{"formula": "HgBe2Te3", "sg": "Imm2", "xc": "hybrid DFT (HSE06)", "theoretical E_g^dir [eV]": 2.10, "theoretical fundamental gap including spin–orbit effects [eV]": 1.68}
{"formula": "YCo", "sg": "Pm-3m, No. 221", "xc": "DFT (r2SCAN)", "maximum atomic magnetic moment μ_max [Bohr magnetons]": 1.44, "μ_0M [T]": 0.00, "magnitude of the spin polarisation P at the Fermi energy [%]": 0.00, "energy advantage of parallel spin alignment over the best alternative arrangement [meV per magnetic atom]": -19, "experiment": "YCo (amorphous): saturation moment per atom = 0.3 μB (film, 4.2 K)"}
{"formula": "CoGa2Al", "sg": "Cmcm, No. 63", "xc": "DFT (r2SCAN)", "maximum atomic magnetic moment μ_max [Bohr magnetons]": 0.65, "μ_0M [T]": 0.00, "magnitude of the spin polarisation P at the Fermi energy [%]": 0.00, "energy advantage of parallel spin alignment over the best alternative arrangement [meV per magnetic atom]": -9}
{"formula": "Ba4AcIn2SnO10", "sg": "P4/mmm, No. 123", "xc": "DFT-PBEsol", "compression modulus [GPa]": 97}
{"formula": "Th2Ir2O7", "sg": "Fd-3m, No. 227", "xc": "DFT (r2SCAN)", "total magnetic moment per atom [μ_B/atom]": 0.00}
{"formula": "Na3Pd13Si2", "sg": "P4/mmm", "xc": "DFT (r2SCAN)", "calculated density [g/cc]": 8.89, "formation energy with respect to competing phases [meV/atom]": 99, "cohesive energy [eV/atom]": 3.92, "total DOS at the Fermi energy [per eV per atom]": 0.74}
{"formula": "Sr3Ca3RhPd2 (12-30)", "sg": "P-6, No. 174", "xc": "DFT (r2SCAN)", "specific surface energy [J/m2]": 0.62}
{"formula": "Sc3V6C8", "sg": "R-3c, No. 167", "case": "interstitial He atom", "xc": "DFT (r2SCAN)", "He binding energy (one added atom) [eV]": -1.18, "volume change on inserting one He atom [Å3]": 4.1, "Δμ_tot of the cell upon incorporation of a single He atom [Bohr magnetons]": 0.00}
{"formula": "Mg2Ni3Cu", "sg": "R-3m, No. 166", "xc": "DFT (r2SCAN)", "rigidity modulus [GPa]": 62, "modulus of elasticity in tension [GPa]": 160}
{"formula": "ZrV26", "sg": "Im-3m, No. 229", "xc": "DFT (r2SCAN)", "total magnetic moment per atom [μ_B/atom]": 0.00}
{"formula": "Y2PtTe2", "sg": "Pn-3m, No. 224", "xc": "r2SCAN+rVV10", "volume per atom [A^3/atom]": 27.7}
{"formula": "Ca6NiCu5As6", "sg": "Amm2", "case": "(231) surface", "xc": "DFT (r2SCAN)", "remark": "on the NiCu3As2 side of (231), C next to Ca and Ni, H to Ca, Cu and Ni", "r2SCAN energy of CH4 fragments coadsorbed on neighboring sites [eV]": -0.65}
{"formula": "VS (vanadium(II) sulfide)", "sg": "P4_2/mcm, No. 132", "xc": "r2SCAN+rVV10", "compression modulus [GPa]": 90}
{"formula": "Co3Ni2Al5", "sg": "R-3m", "xc": "DFT (r2SCAN)", "rigidity modulus [GPa]": 113, "modulus of elasticity in tension [GPa]": 278}
{"formula": "HfS2 (hafnium(IV) sulfide)", "sg": "P6_3mc, No. 186", "xc": "r2SCAN+D4", "compression modulus [GPa]": 34, "experiment": "HfS2 (P-3m1): bulk modulus = 31.9 GPa"}
{"formula": "Zn2AlAsSe2", "sg": "Imm2, No. 44", "xc": "DFT (r2SCAN)", "formation energy [eV/atom]": -0.77}
{"formula": "SrMn4S5", "sg": "R-3m, No. 166", "xc": "r2SCAN+rVV10", "volume per atom [A^3/atom]": 18.9}
{"formula": "PbBi2S4", "sg": "Pnma", "xc": "HSE06 with spin-orbit coupling", "theoretical bandgap energy [eV]": 1.11}
{"formula": "Cs3TiS3", "sg": "C2/m, No. 12", "xc": "hybrid DFT (HSE06)", "theoretical E_g^dir [eV]": 1.32, "theoretical fundamental gap including spin–orbit effects [eV]": 1.25}
{"formula": "BaPb2F6", "sg": "P-3m1, No. 164", "xc": "r2SCAN+U", "calculated density [g/cc]": 6.78, "formation energy with respect to competing phases [meV/atom]": 6}
{"formula": "Zn4Ga3Al5O16", "sg": "R32, No. 155", "xc": "a fit to the RPA's screening (on r2SCAN's bands)", "range-separation parameter μ [Å⁻¹]": 1.44}
{"formula": "BaPbBi4NiTiSi12O36", "sg": "P312", "xc": "DFT (r2SCAN)", "calculated density [g/cc]": 4.94, "formation energy with respect to competing phases [meV/atom]": 32, "cohesive energy [eV/atom]": 5.82}
{"formula": "AuIn", "sg": "Fm-3m, No. 225", "xc": "DFT (r2SCAN)", "calculated density [g/cc]": 11.32, "formation energy with respect to competing phases [meV/atom]": 61, "cohesive energy [eV/atom]": 3.13, "total DOS at the Fermi energy [per eV per atom]": 0.33}
{"formula": "PbTi(BO3)2", "sg": "R-3, No. 148", "xc": "the study of doping limits (r2SCAN, against HSE06's band edges)", "p-type dopability limit above the valence band edge [eV]": 0.96}
{"formula": "BaScSi", "sg": "P4/nmm, No. 129", "xc": "r2SCAN+rVV10", "maximum atomic magnetic moment μ_max [Bohr magnetons]": 0.30, "μ_0M [T]": 0.10, "magnitude of the spin polarisation P at the Fermi energy [%]": 14, "energy advantage of parallel spin alignment over the best alternative arrangement [meV per magnetic atom]": 15}
{"formula": "TiNiPd2", "sg": "P4/mmm, No. 123", "case": "neutral Ni vacancy", "xc": "DFT (r2SCAN)", "change in net magnetic moment per vacancy [Bohr magnetons]": 0.00}
{"formula": "LaAg35", "sg": "P-6m2, No. 187", "xc": "DFT (r2SCAN)", "volume per atom [A^3/atom]": 17.9}
{"formula": "BiInS3", "sg": "P321, No. 150", "xc": "r2SCAN+rVV10", "calculated density [g/cc]": 5.54, "formation energy with respect to competing phases [meV/atom]": 55, "cohesive energy [eV/atom]": 3.45}
{"formula": "KVN2", "sg": "C2/c, No. 15", "xc": "r2SCAN+rVV10", "calculated density [g/cc]": 2.95, "formation energy with respect to competing phases [meV/atom]": 27, "cohesive energy [eV/atom]": 4.82}
{"formula": "ZrMo7N8", "sg": "P3m1, No. 156", "xc": "DFT (r2SCAN)", "calculated density [g/cc]": 8.81, "formation energy with respect to competing phases [meV/atom]": 96, "cohesive energy [eV/atom]": 5.85, "total DOS at the Fermi energy [per eV per atom]": 0.51}
{"formula": "FeTi2TaO8", "sg": "Pmma, No. 51", "xc": "r2SCAN+U", "volume per atom [A^3/atom]": 12.0}
{"formula": "NaBaPd", "sg": "Pnma, No. 62", "xc": "DFT (r2SCAN)", "compression modulus [GPa]": 26}